Relaxed structures from a DFT study of these cases:
- C on Ga's site with added H near the interface of Al2O3 on GaN(0001)
- C on Ga's site near the interface of Al2O3 on GaN(0001)

They can include metastable forms and reference structures, such as a clean host or a free molecule. Learned potentials proposed many of the starting structures, and made any amorphous part.

A periodic cell (Al52CGa74H4N75O79, charge +1), relaxed in r2SCAN:
285
Lattice="11.4785 0 0 -0.4415 11.47 0 -0.3313 -0.3754 23.6772" pbc="T T T"
N 0.789 10.102 0.044
N 8.732 2.471 0.116
N 2.518 4.018 0.099
N 10.949 4.804 0.142
N 7.857 5.51 0.053
N 6.524 0.183 0.249
N 0.33 1.707 0.201
N 4.739 6.277 0.186
N 6.955 8.567 0.166
N 3.895 9.374 0.202
N 1.678 7.076 0.272
N 10.041 7.846 0.297
N 9.146 10.901 0.288
Ga 5.145 1.497 0.689
Ga 2.153 2.204 0.717
Ga 7.346 3.751 0.684
Ga 10.463 3.025 0.776
Ga 4.307 4.478 0.766
Ga 1.219 5.259 0.821
Ga 9.568 6.023 0.819
Ga 6.55 6.761 0.784
Ga 3.474 7.586 0.839
Ga 0.334 8.373 0.841
Ga 5.658 9.838 0.842
Ga 2.537 10.64 0.752
Ga 10.956 11.354 0.796
Ga 8.288 0.745 0.852
Ga 8.679 9.095 0.894
N 5.159 1.454 2.691
N 2.103 2.215 2.695
N 10.484 2.998 2.728
N 7.38 3.748 2.692
N 4.295 4.504 2.733
N 6.52 6.802 2.749
N 2.524 10.636 2.725
N 10.932 11.4 2.738
N 8.266 0.712 2.78
N 1.218 5.289 2.77
N 9.603 6.045 2.778
N 3.423 7.581 2.788
N 0.343 8.352 2.783
N 8.714 9.103 2.824
N 5.627 9.867 2.787
Ga 5.626 3.226 3.347
Ga 6.49 0.202 3.377
Ga 3.409 0.94 3.372
Ga 0.333 1.722 3.36
Ga 8.71 2.502 3.377
Ga 2.535 3.993 3.373
Ga 10.927 4.77 3.398
Ga 7.832 5.516 3.375
Ga 4.754 6.285 3.368
Ga 1.654 7.071 3.419
Ga 10.057 7.83 3.418
Ga 6.943 8.584 3.415
Ga 3.846 9.378 3.398
Ga 0.769 10.143 3.393
Ga 9.158 10.907 3.397
N 6.486 0.195 5.329
N 0.32 1.731 5.307
N 8.718 2.489 5.335
N 5.621 3.222 5.317
N 2.521 4.003 5.339
N 7.848 5.538 5.337
N 4.75 6.297 5.327
N 0.731 10.156 5.336
N 9.143 10.905 5.335
N 3.379 0.91 5.368
N 10.927 4.78 5.354
N 1.637 7.088 5.394
N 10.085 7.853 5.402
N 6.945 8.605 5.365
N 3.821 9.378 5.379
Ga 4.301 4.504 5.934
Ga 11.335 -0.034 6.021
Ga 8.257 0.701 5.969
Ga 5.15 1.443 5.968
Ga 2.066 2.216 5.975
Ga 10.485 2.991 5.983
Ga 7.389 3.752 5.964
Ga 1.204 5.285 5.993
Ga 9.611 6.06 5.986
Ga 6.523 6.809 5.96
Ga 3.43 7.566 5.962
Ga 0.362 8.418 6.023
Ga 8.727 9.126 5.976
Ga 5.611 9.889 5.966
Ga 2.449 10.602 6.012
N 11.312 -0.015 7.901
N 8.224 0.691 7.923
N 5.081 1.402 7.922
N 2.06 2.205 7.936
N 10.487 3.015 7.943
N 7.388 3.758 7.919
N 4.302 4.503 7.88
N 9.647 6.114 7.943
N 6.543 6.827 7.907
N 3.445 7.547 7.913
N 8.753 9.119 7.926
N 5.585 9.893 7.921
N 1.202 5.307 7.973
N 0.527 8.627 8.119
N 2.218 10.422 8.113
Ga 8.721 2.463 8.537
Ga 5.604 3.211 8.515
Ga 2.557 3.983 8.541
Ga 4.791 6.273 8.501
Ga 6.97 8.63 8.525
Ga 9.194 10.922 8.539
Ga 6.472 0.213 8.585
Ga 3.316 0.912 8.619
Ga 0.293 1.661 8.581
Ga 10.89 4.783 8.598
Ga 7.858 5.554 8.563
Ga 1.738 7.045 8.625
Ga 10.076 7.895 8.627
Ga 3.88 9.293 8.58
C 1.126 9.756 8.762
N 0.923 9.93 10.155
N 5.624 3.241 10.444
N 4.786 6.31 10.419
N 6.473 0.255 10.536
N 3.392 0.922 10.543
N 8.74 2.449 10.479
N 2.602 3.969 10.496
N 7.822 5.535 10.524
N 6.987 8.668 10.455
N 3.882 9.346 10.492
N 9.213 10.871 10.492
N 0.344 1.623 10.587
N 10.879 4.745 10.571
N 1.719 7.012 10.582
N 10.076 7.766 10.553
Ga 7.392 3.716 11.045
Ga 1.227 5.193 11.024
Ga 10.474 2.919 11.142
Ga 4.377 4.55 11.081
Ga 6.513 6.864 11.078
Ga 3.511 7.567 11.126
Ga 8.761 9.118 11.103
Ga 5.649 9.925 11.102
Ga 2.579 10.602 11.136
Ga -0.51 11.266 11.14
Ga 8.285 0.671 11.178
Ga 5.13 1.527 11.202
Ga 2.104 2.209 11.175
Ga 0.339 8.197 11.229
Ga 9.537 6.014 11.292
H 8.344 0.572 12.708
O 1.143 4.987 12.847
O 6.566 7.384 12.835
O 7.311 3.34 12.864
O 4.799 4.797 12.909
O 3.872 7.504 12.916
O 9.066 8.925 12.914
O 5.31 10.005 12.9
O -0.139 10.552 12.855
O 4.691 1.995 12.976
O 1.838 2.409 12.998
O 2.55 10.777 13.003
O 10.41 2.991 13.072
O 9.03 6.114 13.136
O 0.235 7.795 13.123
Al 8.121 7.646 13.669
Al 5.618 3.333 13.758
Al 0.547 3.536 13.79
Al 5.285 8.394 13.829
Al 8.739 2.903 13.877
Al 4.041 6.057 13.94
Al 0.86 6.338 13.942
Al 10.571 9.127 14.04
Al 4.117 10.909 13.975
Al 1.13 11.083 14.197
Al 2.956 2.346 14.402
O 8.671 1.33 14.729
O -0.265 5.204 14.832
O 2.438 6.184 14.773
O 6.967 8.621 14.848
Al 9.359 5.728 14.919
O 5.577 0.473 14.989
O 0.42 0.742 15.034
O 4.141 3.617 14.978
O 4.233 9.427 14.988
O 3.121 0.661 15.105
O 5.088 6.865 15.075
O 9.678 7.618 15.087
O 9.458 10.238 15.142
O 6.668 2.977 15.222
O 8.984 4.014 15.173
O 0.697 9.594 15.165
Al 10.159 0.49 15.326
O 1.441 3.072 15.315
Al 7.057 1.172 15.583
O 7.537 5.947 15.633
Al 7.988 9.638 15.915
Al 6.513 7.323 16.135
Al 7.474 4.221 16.287
Al 4.551 0.831 16.494
Al 2.423 6.493 16.519
O 7.302 11.095 16.544
Al 0.679 1.954 16.576
Al -0.154 5.07 16.642
Al 4.347 3.963 16.712
Al 4.074 9.16 16.681
O 10.389 1.426 16.789
O 2.586 8.222 16.832
O 9.729 5.823 16.939
O 0.741 6.514 16.897
Al 0.975 9.103 16.854
Al 9.636 7.609 17.026
O 7.987 8.274 17.062
O 6.184 1.43 17.199
O 3.841 2.352 17.248
O 5.93 4.526 17.357
O 3.23 5.207 17.413
O 5.339 8.06 17.358
O 10.765 8.927 17.409
O 0.014 3.54 17.475
O 3.995 10.762 17.464
O 8.531 3.808 17.76
O 1.552 1.357 18.047
Al 9.624 2.457 17.981
Al 7.189 0.361 18.071
O 1.554 9.853 18.449
O 8.544 1.193 18.72
Al 9.064 5.352 18.687
Al 3.308 2.315 18.936
O 9.704 7.224 18.977
Al 5.074 7.684 19.073
Al 10.28 9.323 19.099
Al 1.546 -0.022 19.182
Al 5.893 4.641 19.186
O 2.139 3.665 19.333
O 5.927 10.809 19.252
O -0.62 11.034 19.297
Al 0.322 3.488 19.381
O 10.725 4.971 19.41
Al 2.935 5.315 19.379
O 4.651 6.015 19.417
O 3.749 8.827 19.419
O 8.689 10.126 19.361
Al 4.11 10.668 19.369
O 10.603 2.199 19.481
O 1.682 6.645 19.456
O 3.4 0.613 19.601
Al 1.943 8.454 19.642
Al 9.881 0.519 19.682
O 4.803 3.278 19.658
O 7.538 5.205 19.698
Al -0.193 6.674 19.807
O 6.498 8.103 19.949
Al 7.121 9.692 19.875
O 0.112 8.51 20.067
O 1.583 -0.275 21.131
O 6.727 2.099 21.346
O 0.538 3.649 21.313
O 3.047 5.134 21.306
O 3.98 10.63 21.334
O 9.324 0.645 21.411
O 5.802 4.78 21.542
O 10.772 6.322 21.547
O 2.035 8.657 21.469
O 3.406 2.296 21.569
Al 5.232 2.95 21.553
O 8.966 3.868 21.586
Al 7.6 5.139 21.65
O 7.242 9.767 21.645
Al 3.162 0.468 21.68
O 8.016 6.928 21.734
O 10.031 9.273 21.748
O 4.823 7.649 21.753
Al 0.475 9.603 21.765
Al 8.342 2.145 21.903
Al 2.233 3.649 21.884
Al 10.608 4.53 21.938
Al 6.626 8.079 21.899
Al 4.473 5.902 21.998
Al 3.657 9.012 22.021
Al 9.626 7.535 22.145
Al 8.765 10.49 22.144
H 6.22 -0.224 22.905
H -0.017 1.316 22.856
H 1.349 6.727 22.928
N 3.083 0.522 23.662
N 5.253 2.875 23.667

A periodic cell (Al52CGa74H4N75O79, charge +1), relaxed in r2SCAN:
285
Lattice="11.4785 0 0 -0.4415 11.47 0 -0.3313 -0.3754 23.6772" pbc="T T T"
N 0.796 10.092 0.044
N 8.743 2.459 0.127
N 2.525 4.008 0.099
N 10.956 4.789 0.145
N 7.864 5.499 0.054
N 0.339 1.694 0.207
N 4.747 6.268 0.185
N 6.964 8.558 0.167
N 3.905 9.367 0.196
N 6.539 0.175 0.255
N 1.686 7.064 0.264
N 10.043 7.834 0.299
N 9.155 10.891 0.291
Ga 5.158 1.488 0.687
Ga 2.162 2.195 0.72
Ga 7.355 3.741 0.685
Ga 2.549 10.632 0.744
Ga 10.476 3.011 0.786
Ga 4.315 4.47 0.764
Ga 1.226 5.248 0.819
Ga 9.575 6.009 0.818
Ga 6.557 6.752 0.781
Ga 3.481 7.579 0.832
Ga 0.341 8.358 0.831
Ga 5.666 9.829 0.839
Ga 10.965 11.342 0.796
Ga 8.303 0.733 0.865
Ga 8.687 9.087 0.898
N 5.18 1.444 2.69
N 2.111 2.204 2.703
N 10.505 2.973 2.745
N 7.396 3.732 2.694
N 4.305 4.494 2.732
N 6.53 6.791 2.748
N 2.542 10.63 2.714
N 10.95 11.382 2.744
N 8.292 0.692 2.799
N 1.226 5.275 2.768
N 9.614 6.024 2.778
N 3.43 7.573 2.78
N 0.35 8.334 2.771
N 8.725 9.096 2.834
N 5.64 9.859 2.784
Ga 5.639 3.218 3.345
Ga 6.508 0.189 3.38
Ga 3.429 0.933 3.365
Ga 0.351 1.692 3.379
Ga 8.726 2.488 3.384
Ga 2.546 3.985 3.372
Ga 10.941 4.752 3.402
Ga 7.84 5.503 3.374
Ga 4.76 6.279 3.364
Ga 1.663 7.058 3.413
Ga 10.065 7.811 3.411
Ga 6.951 8.573 3.414
Ga 3.859 9.369 3.391
Ga 0.794 10.118 3.371
Ga 9.188 10.89 3.418
N 6.522 0.183 5.336
N 8.739 2.47 5.345
N 5.638 3.221 5.314
N 2.529 3.997 5.338
N 7.851 5.522 5.334
N 4.752 6.296 5.322
N 0.779 10.111 5.304
N 3.408 0.917 5.35
N 0.343 1.667 5.36
N 10.94 4.744 5.363
N 1.64 7.073 5.382
N 10.081 7.823 5.385
N 6.952 8.596 5.363
N 3.835 9.376 5.364
N 9.208 10.883 5.388
Ga 4.312 4.503 5.932
Ga 8.295 0.681 5.975
Ga 5.181 1.441 5.96
Ga 2.099 2.214 5.979
Ga 10.508 2.953 5.992
Ga 7.405 3.738 5.965
Ga 1.214 5.281 6
Ga 9.616 6.03 5.979
Ga 6.525 6.798 5.958
Ga 3.428 7.569 5.957
Ga 0.353 8.389 6.02
Ga 8.73 9.092 5.979
Ga 5.615 9.879 5.971
Ga 2.479 10.616 6.009
Ga -0.49 11.345 6.023
N 8.334 0.642 7.931
N 5.134 1.409 7.91
N 2.088 2.227 7.937
N 7.416 3.734 7.919
N 4.309 4.512 7.876
N 9.645 6.063 7.934
N 6.534 6.817 7.903
N 3.418 7.574 7.902
N 8.731 9.087 7.925
N 5.554 9.895 7.92
N 10.543 2.902 7.957
N 1.198 5.34 7.975
N 2.195 10.531 8.041
N 0.423 8.667 8.053
N -0.28 11.133 8.062
Ga 5.617 3.22 8.513
Ga 2.56 4.02 8.543
Ga 4.763 6.299 8.496
Ga 6.931 8.624 8.524
Ga 6.511 0.195 8.573
Ga 3.353 0.92 8.592
Ga 0.392 1.614 8.643
Ga 8.744 2.439 8.556
Ga 10.909 4.743 8.59
Ga 7.852 5.544 8.564
Ga 1.674 7.15 8.599
Ga 10.073 7.862 8.602
Ga 3.777 9.354 8.555
C 0.782 10.094 8.582
Ga 9.236 10.827 8.589
N 0.783 10.066 10.17
N 5.62 3.257 10.438
N 4.765 6.33 10.414
N 6.475 0.262 10.516
N 3.389 0.945 10.522
N 8.737 2.453 10.489
N 2.591 3.996 10.494
N 7.809 5.544 10.521
N 10.054 7.773 10.534
N 6.96 8.679 10.45
N 3.833 9.38 10.473
N 9.199 10.882 10.511
N 0.341 1.637 10.609
N 10.869 4.749 10.558
N 1.688 7.058 10.56
Ga 7.386 3.725 11.047
Ga 1.215 5.234 11.004
Ga 10.472 2.931 11.148
Ga 4.37 4.567 11.076
Ga 6.495 6.874 11.074
Ga 3.483 7.597 11.104
Ga 8.739 9.115 11.101
Ga 5.608 9.938 11.079
Ga 2.507 10.624 11.098
Ga 8.272 0.673 11.185
Ga 5.13 1.531 11.181
Ga 2.115 2.232 11.183
Ga 0.319 8.264 11.187
Ga -0.506 11.259 11.163
Ga 9.53 6.026 11.281
H 8.324 0.573 12.713
O 1.12 5.02 12.828
O 6.554 7.392 12.831
O 7.309 3.353 12.864
O 4.782 4.796 12.91
O 3.862 7.521 12.896
O 9.048 8.934 12.91
O 5.293 10.023 12.881
O -0.178 10.578 12.903
O 4.722 1.969 12.957
O 1.839 2.447 13.004
O 2.521 10.805 12.984
O 10.406 3.006 13.074
O 9.022 6.122 13.128
O 0.219 7.826 13.102
Al 8.109 7.652 13.664
Al 5.608 3.324 13.75
Al 0.536 3.575 13.788
Al 5.27 8.417 13.815
Al 8.732 2.911 13.878
Al 4.03 6.078 13.921
Al 0.847 6.373 13.922
Al 10.562 9.143 14.031
Al 4.099 10.94 13.95
Al 1.119 11.084 14.206
Al 2.914 2.359 14.436
O 8.67 1.336 14.729
O -0.268 5.222 14.823
O 2.427 6.197 14.757
O 6.956 8.632 14.844
Al 9.354 5.738 14.911
O 5.572 0.474 14.99
O 4.135 3.598 14.978
O 4.214 9.447 14.969
O 0.422 0.749 15.061
O 3.114 0.671 15.105
O 5.073 6.881 15.065
O 9.668 7.623 15.083
O 9.452 10.242 15.148
O 6.667 2.981 15.217
O 8.983 4.024 15.173
O 0.698 9.594 15.174
Al 10.155 0.495 15.331
O 1.416 3.091 15.323
Al 7.052 1.175 15.581
O 7.527 5.953 15.627
Al 7.98 9.643 15.914
Al 6.502 7.33 16.123
Al 7.47 4.227 16.281
Al 4.547 0.832 16.49
Al 2.421 6.495 16.506
O 7.297 11.101 16.545
Al 0.662 1.959 16.587
Al -0.156 5.075 16.635
Al 4.345 3.961 16.708
Al 4.068 9.166 16.661
O 10.373 1.432 16.797
O 2.586 8.222 16.83
O 9.727 5.828 16.938
O 0.742 6.515 16.897
Al 0.972 9.098 16.857
Al 9.628 7.613 17.02
O 7.98 8.277 17.059
O 6.179 1.435 17.199
O 3.833 2.351 17.248
O 5.333 8.068 17.349
O 5.926 4.526 17.353
O 3.228 5.208 17.403
O 10.762 8.924 17.412
O 0.009 3.547 17.478
O 3.991 10.762 17.46
O 8.524 3.813 17.758
Al 9.607 2.458 17.991
Al 7.181 0.364 18.071
O 1.542 1.363 18.057
O 1.553 9.85 18.452
O 8.533 1.192 18.732
Al 9.063 5.355 18.686
Al 3.306 2.314 18.937
O 9.701 7.223 18.981
Al 5.073 7.683 19.064
Al 10.278 9.319 19.102
Al 1.543 -0.024 19.184
Al 5.893 4.638 19.181
O 2.14 3.666 19.333
O 5.923 10.807 19.25
O -0.621 11.031 19.301
Al 0.32 3.486 19.378
O 10.72 4.969 19.417
Al 2.933 5.316 19.374
O 4.651 6.013 19.411
O 3.749 8.823 19.424
O 8.688 10.125 19.366
Al 4.106 10.663 19.363
O 10.596 2.2 19.483
O 1.68 6.642 19.457
O 3.398 0.609 19.599
Al 1.943 8.45 19.642
Al 9.878 0.516 19.684
O 4.808 3.271 19.657
O 7.537 5.2 19.7
Al -0.195 6.671 19.809
O 6.496 8.101 19.944
Al 7.118 9.691 19.874
O 0.111 8.507 20.07
O 1.585 -0.279 21.134
O 0.541 3.641 21.313
O 3.049 5.131 21.305
O 3.982 10.627 21.331
O 9.329 0.638 21.417
O 6.734 2.092 21.355
O 5.804 4.772 21.543
O 2.038 8.652 21.469
O 3.411 2.291 21.568
Al 5.237 2.944 21.55
O 8.968 3.859 21.591
Al 7.602 5.13 21.647
O 10.775 6.316 21.552
O 7.243 9.761 21.646
Al 3.166 0.463 21.677
O 8.017 6.92 21.733
O 4.829 7.642 21.754
O 10.032 9.264 21.753
Al 0.477 9.596 21.764
Al 8.349 2.136 21.911
Al 2.237 3.644 21.882
Al 10.612 4.522 21.937
Al 6.629 8.072 21.897
Al 4.477 5.896 21.996
Al 3.663 9.006 22.013
Al 9.627 7.527 22.147
Al 8.768 10.481 22.146
H 6.243 -0.229 22.91
H -0.009 1.305 22.862
H 1.358 6.711 22.921
N 3.092 0.517 23.663
N 5.262 2.867 23.669

A periodic cell (Al52CGa74H4N75O79, charge +2, net moment 1 μB), relaxed in r2SCAN:
285
Lattice="11.4785 0 0 -0.4415 11.47 0 -0.3313 -0.3754 23.6772" pbc="T T T"
N 0.788 10.1 0.048
N 8.729 2.471 0.116
N 2.517 4.017 0.095
N 10.947 4.804 0.141
N 7.855 5.509 0.055
N 6.522 0.181 0.248
N 0.328 1.705 0.202
N 4.738 6.275 0.187
N 6.953 8.565 0.167
N 3.894 9.372 0.202
N 1.677 7.075 0.271
N 10.039 7.844 0.3
N 9.144 10.9 0.292
Ga 5.144 1.496 0.681
Ga 2.154 2.205 0.706
Ga 7.343 3.751 0.677
Ga 2.538 10.639 0.745
Ga 8.285 0.746 0.844
Ga 10.461 3.026 0.767
Ga 4.305 4.477 0.76
Ga 1.218 5.256 0.812
Ga 9.566 6.021 0.813
Ga 6.548 6.76 0.779
Ga 3.473 7.584 0.833
Ga 0.333 8.37 0.835
Ga 5.656 9.836 0.836
Ga 10.956 11.353 0.79
Ga 8.676 9.092 0.888
N 5.158 1.453 2.69
N 2.105 2.216 2.691
N 10.482 2.999 2.724
N 7.38 3.747 2.691
N 4.295 4.503 2.732
N 6.519 6.8 2.749
N 2.525 10.634 2.726
N 10.932 11.399 2.743
N 8.262 0.712 2.778
N 1.218 5.286 2.767
N 9.603 6.044 2.777
N 3.423 7.579 2.786
N 0.343 8.349 2.784
N 8.713 9.099 2.823
N 5.627 9.866 2.786
Ga 0.335 1.729 3.336
Ga 5.626 3.225 3.339
Ga 6.487 0.2 3.367
Ga 3.41 0.94 3.361
Ga 8.709 2.503 3.365
Ga 2.537 3.993 3.364
Ga 10.928 4.772 3.388
Ga 7.831 5.515 3.368
Ga 4.754 6.283 3.36
Ga 1.657 7.067 3.409
Ga 10.057 7.827 3.408
Ga 6.941 8.58 3.407
Ga 3.848 9.374 3.387
Ga 0.773 10.137 3.375
Ga 9.149 10.903 3.373
N 6.486 0.193 5.326
N 0.323 1.739 5.298
N 8.72 2.488 5.332
N 5.623 3.22 5.315
N 2.523 4.001 5.337
N 7.849 5.536 5.334
N 4.752 6.296 5.325
N 0.734 10.152 5.338
N 9.137 10.902 5.326
N 3.379 0.908 5.368
N 10.929 4.78 5.352
N 1.641 7.084 5.392
N 10.087 7.85 5.4
N 6.948 8.602 5.363
N 3.823 9.374 5.376
Ga 11.336 -0.034 5.905
Ga 8.252 0.705 5.95
Ga 4.305 4.504 5.927
Ga 5.153 1.444 5.96
Ga 2.074 2.218 5.966
Ga 10.482 2.997 5.966
Ga 7.389 3.753 5.955
Ga 1.207 5.281 5.986
Ga 9.611 6.056 5.978
Ga 6.524 6.805 5.953
Ga 3.433 7.561 5.956
Ga 0.365 8.403 6.011
Ga 8.726 9.117 5.964
Ga 5.614 9.885 5.956
Ga 2.462 10.6 5.999
N 11.176 0.127 7.825
N 8.235 0.692 7.914
N 5.09 1.401 7.917
N 2.071 2.2 7.937
N 10.489 3.006 7.938
N 7.395 3.755 7.914
N 4.307 4.502 7.875
N 9.648 6.105 7.94
N 6.547 6.822 7.903
N 3.445 7.547 7.911
N 8.762 9.109 7.923
N 5.594 9.89 7.914
N 1.206 5.298 7.971
N 0.527 8.63 8.116
N 2.205 10.424 8.11
Ga 8.716 2.468 8.543
Ga 5.61 3.213 8.513
Ga 2.572 3.987 8.545
Ga 4.795 6.271 8.502
Ga 6.968 8.616 8.525
Ga 6.469 0.207 8.581
Ga 3.334 0.913 8.628
Ga 0.326 1.745 8.627
Ga 10.895 4.788 8.602
Ga 7.858 5.55 8.565
Ga 1.747 7.028 8.627
Ga 10.079 7.877 8.637
Ga 3.897 9.285 8.58
Ga 9.116 10.891 8.571
C 1.174 9.708 8.784
N 0.943 9.912 10.146
N 5.631 3.241 10.436
N 4.79 6.309 10.419
N 6.484 0.25 10.525
N 3.399 0.922 10.545
N 8.745 2.444 10.48
N 2.607 3.967 10.498
N 7.826 5.533 10.524
N 6.993 8.667 10.452
N 3.886 9.348 10.487
N 9.222 10.866 10.496
N 0.353 1.626 10.598
N 10.882 4.743 10.569
N 1.721 7.011 10.579
N 10.078 7.762 10.556
Ga 7.394 3.717 11.05
Ga 1.232 5.191 11.03
Ga 4.385 4.548 11.086
Ga 6.517 6.862 11.085
Ga 3.516 7.567 11.127
Ga 8.763 9.106 11.118
Ga 5.655 9.923 11.105
Ga 2.59 10.604 11.148
Ga 8.28 0.674 11.189
Ga 5.147 1.525 11.198
Ga 2.127 2.212 11.202
Ga 10.469 2.928 11.161
Ga 0.339 8.184 11.243
Ga -0.528 11.288 11.192
Ga 9.537 6.01 11.304
H 8.356 0.546 12.712
O 1.135 4.993 12.848
O 6.574 7.392 12.835
O 7.314 3.333 12.86
O 4.8 4.788 12.913
O 3.881 7.51 12.912
O 9.072 8.925 12.921
O 5.312 10.016 12.897
O -0.14 10.563 12.865
O 4.723 1.967 12.96
O 1.836 2.418 13.013
O 2.547 10.775 13.006
O 10.405 2.991 13.077
O 9.034 6.113 13.139
O 0.239 7.797 13.127
Al 8.125 7.646 13.683
Al 5.614 3.314 13.761
Al 0.533 3.554 13.807
Al 5.29 8.406 13.835
Al 8.728 2.904 13.892
Al 4.051 6.063 13.935
Al 0.866 6.342 13.953
Al 4.118 10.926 13.976
Al 10.57 9.122 14.066
Al 1.137 11.084 14.223
Al 2.92 2.349 14.447
O 8.671 1.324 14.727
O -0.26 5.196 14.834
O 2.451 6.178 14.766
O 6.969 8.628 14.85
Al 9.363 5.728 14.93
O 5.574 0.481 15
O 4.142 3.591 14.98
O 4.238 9.438 14.986
O 0.421 0.74 15.053
O 3.114 0.654 15.104
O 5.093 6.872 15.072
O 9.678 7.62 15.087
O 9.456 10.24 15.15
O 6.68 2.976 15.217
O 8.987 4.016 15.18
O 0.691 9.584 15.167
Al 10.158 0.493 15.34
O 1.428 3.076 15.328
Al 7.059 1.171 15.592
O 7.54 5.952 15.631
Al 7.985 9.644 15.924
Al 6.514 7.327 16.14
Al 7.471 4.226 16.288
Al 4.556 0.834 16.506
Al 2.436 6.5 16.512
Al 0.667 1.964 16.599
Al -0.143 5.084 16.649
O 7.301 11.101 16.552
Al 4.343 3.96 16.714
Al 4.08 9.168 16.68
O 10.378 1.446 16.794
O 2.598 8.226 16.827
O 9.736 5.826 16.938
O 0.744 6.547 16.858
Al 0.971 9.077 16.857
Al 9.63 7.61 17.037
O 7.983 8.274 17.064
O 6.186 1.44 17.206
O 3.832 2.349 17.249
O 5.926 4.527 17.351
O 3.222 5.204 17.407
O 5.34 8.064 17.358
O 10.758 8.929 17.411
O 0.03 3.557 17.484
O 3.997 10.765 17.47
O 8.525 3.817 17.762
Al 9.604 2.46 17.995
Al 7.182 0.365 18.081
O 1.549 1.364 18.062
O 1.549 9.845 18.448
O 8.536 1.195 18.734
Al 9.061 5.355 18.693
Al 3.3 2.313 18.94
O 9.699 7.22 18.978
Al 5.072 7.684 19.073
Al 10.282 9.333 19.101
Al 1.546 -0.027 19.183
Al 5.889 4.641 19.183
O 2.139 3.667 19.344
O 5.925 10.808 19.258
O -0.62 11.04 19.297
Al 0.32 3.49 19.385
O 10.72 4.973 19.419
Al 2.93 5.318 19.379
O 4.647 6.014 19.412
O 1.672 6.645 19.445
O 3.746 8.825 19.424
O 8.69 10.129 19.368
Al 4.11 10.665 19.376
O 10.596 2.205 19.482
O 3.398 0.609 19.604
Al 1.94 8.453 19.644
Al 9.88 0.521 19.689
O 4.802 3.276 19.655
O 7.532 5.207 19.699
Al -0.199 6.677 19.815
Al 7.121 9.691 19.878
O 6.496 8.102 19.95
O 0.106 8.511 20.071
O 1.582 -0.28 21.133
O 6.724 2.095 21.348
O 0.533 3.646 21.316
O 3.042 5.14 21.306
O 3.979 10.628 21.337
O 9.326 0.646 21.417
Al 5.229 2.948 21.546
O 5.798 4.777 21.542
O 2.031 8.651 21.472
O 3.405 2.295 21.568
O 8.961 3.868 21.586
Al 7.595 5.139 21.645
O 10.771 6.324 21.553
O 7.241 9.765 21.649
Al 3.161 0.466 21.675
O 8.014 6.927 21.736
O 4.822 7.647 21.755
O 10.03 9.273 21.756
Al 0.472 9.6 21.765
Al 8.34 2.144 21.9
Al 2.231 3.65 21.876
Al 10.604 4.53 21.933
Al 6.624 8.077 21.897
Al 4.471 5.902 21.996
Al 3.655 9.008 22.017
Al 9.623 7.536 22.146
Al 8.764 10.489 22.145
H 6.218 -0.226 22.903
H -0.02 1.313 22.857
H 1.347 6.727 22.927
N 3.082 0.521 23.662
N 5.252 2.874 23.668
